Simulation summary

Crystal & Symmetry & Case & Theory & Remark & Result \\
\hline
wurtzite GaN & P63mc & P on N's site next to a vacancy of Ga, net spin 0 μB at charge -1 and 1 μB at charge -2 & HSE06 + one-dimensional multiphonon theory & the same atoms are lower as another defect; a lower electronic state was found; such values missed their lab check badly, and real capture can be far faster & electron capture cross section by direct multiphonon emission at 300 K for the defect in charge state -1 3.7e-19 cm²; electron capture cross section by direct multiphonon emission at 150 K for the defect in charge state -1 8.1e-20 cm²; electron capture cross section by direct multiphonon emission at 450 K for the defect in charge state -1 7.2e-19 cm²; electron capture coefficient Cn at 300 K by direct multiphonon capture, initial charge state -1 9.6e-12 cm³/s; thermal activation energy of σn near 300 K, electron capture at q = -1 0.05 eV \\
baddeleyite (ZrO₂) & - & Cᵢ, net spin 0 μB at charge +4 and 1 μB at charge +3, in a metastable form at charge +3 & HSE06 + one-dimensional multiphonon theory & one charge is never the lowest (negative U); the host also self-traps holes; the repulsion is overstated; such values missed their lab check badly, and real capture can be far faster & direct multiphonon hole capture cross-section at 300 K, charge state +3 1.8e-23 cm²; direct multiphonon hole capture cross-section at 450 K, charge state +3 2.8e-22 cm²; Cp (300 K, direct multiphonon capture, defect charge q = +3 before capture) 1.2e-16 cm³/s; Ea of the hole-capture cross-section σp(T) around 300 K (initial charge state q = +3) 0.18 eV \\